Computed values

According to DFT-r2SCAN, NiLuSi in No. 109 has a density of states within about 0.2 eV of the Fermi level of 0.578 states/eV per atom, a shear modulus (Hill average) of 56.74 GPa, a Young's modulus (Hill average) of 147.7 GPa, an elastic constant C11 of 190.3 GPa, an elastic constant C12 of 68.51 GPa and an elastic constant C13 of 97.61 GPa.